Crystal; Case; Theory; Remark; Result
thermal ALD of rhodium films on the Rh(111) substrate by sequential exposures to [Rh(acac)3] and O3; doses: 10 Pa for 2 s then 100 Pa for 10 s, with 5 s purges, acac: acetylacetonate; a mean-field microkinetic model on RPBE//rev-vdW-DF2 (worse than guessing on published processes); "this model missed its lab check; the model has no sink for the precursor's carbon, so any that stays limits growth; no growth of Rh, with solid RhO2 favoured; that may be false, as this functional puts deposition too far uphill"; "net Rh GPC at 100 °C 0.00 atoms/nm²; net Rh GPC at 200 °C 0.00 atoms/nm²; net Rh GPC at 300 °C 0.00 atoms/nm²"
thermal ALD RhSi film deposited on the Si-terminated (011) face of MnP-type RhSi (indexed with b < a < c) by dosing Rh(acac)3 before SiH2Cl2 in each cycle; doses: 10 Pa for 2 s then 100 Pa for 10 s, with 5 s purges, acac: acetylacetonate; a mean-field microkinetic model on rev-vdW-DF2 (worse than guessing on published processes); "this model missed its lab check; growth from the precursor alone may be false; the model has no sink for the precursor's carbon, so any that stays limits growth; some by-products' volatility is assumed; no growth of RhSi, with solid C favoured; that may be false, as this functional puts deposition too far uphill"; "net Rh GPC at 100 °C 0.00 atoms/nm²; net Si GPC at 100 °C 0.00 atoms/nm²"